DFT results

crystal & space group & case & theory & result & lab value \\
\hline
ScSbS3 & - & sheet & PBE & ionization energy 6.04 eV & - \\
Ti$_2$HfBa$_3$O$_9$ & Cmmm & uniaxially strained by +2% along [100] & PBE & lattice constant a 5.890 Å; lattice constant b 17.26 Å; lattice constant c 4.087 Å; density 6.636 g/cm³; mean distance to the nearest neighbour 2.182 Å; shortest distance from Hf to its first shell of neighbours 2.044 Å & - \\
GaIn$_3$NAs$_3$ & Pm & - & PBE & bulk modulus 61 GPa & - \\
RbLiTa2O6 & R32 & at 10 GPa & PBEsol & electron effective mass 0.47 electron masses & - \\
W$_2$ZnCdO$_8$ & P2 & uniaxially strained by +2% along [010] & PBEsol & electron effective mass 1.64 electron masses & - \\
MoSSe & P$\bar{6}$m2 & -2.4% [1$\bar{1}$00] uniaxial strain, lateral dimensions fixed & PBE+D3(BJ) & lowest optical phonon at the zone centre (negative if imaginary) 34.41 cm⁻¹ & - \\
rutile (titanium(IV) oxide) & - & - & PET-OMat-S+D3(BJ) (machine-learned potential) & energy relative to the P42/nmc structure -91.38 meV/atom & - \\
InGaSeTe & R3m & +3% biaxial strain in the (0001) plane & PBE+D3(BJ) & strain normal to the (0001) plane -2.203 % & - \\
Na$_2$TeO & P31m & - & PBE & formation energy -0.92 eV per atom & - \\
NiCoV$_2$Si$_8$ & R3m & +2% isotropic strain within the (0001) plane & PBE & density of states within about 0.4 eV of the Fermi level 0.488 states/eV per atom; energy relative to the unstrained cell 10.25 meV/atom; mean in-plane stress, positive in tension 5.549 GPa & - \\
ScGaAlN3 & P3m1 & - & PBE & lowest optical phonon at the zone centre (negative if imaginary) 125.3 cm⁻¹; mean electronic relative permittivity 8.052; long-wavelength refractive index (mean over directions) 2.838; birefringence (extraordinary less ordinary index) -0.042 & - \\
AgLaO$_2$ & R$\bar{3}$m & - & PBEsol & calculated smallest direct gap 2.971 eV & - \\
SiC & P3m1 & - & PBEsol & hole mass (harmonic mean over directions) 0.567 m_e & SiC (phase not stated): hole mass = 1 m_e (mean value) \\
Ge$_3$TiO$_8$ & C2/m & - & r2SCAN & hole mass (harmonic mean over directions) 1.448 m_e & - \\
SnCo$_2$Ag & F$\bar{4}$3m & - & LDA & density of states within about 0.2 eV of the Fermi level 1.548 states/eV per atom; mean Fermi velocity 2.005 10⁵ m/s; spin polarisation near the Fermi level -72.29 %; largest spin moment on one atom 1.530 μB & - \\
Pb$_2$Nb$_3$Ta$_3$ & R32 & - & PET-OMAD-S (machine-learned potential) & lowest optical phonon at the zone centre (negative if imaginary) 58.05 cm⁻¹ & - \\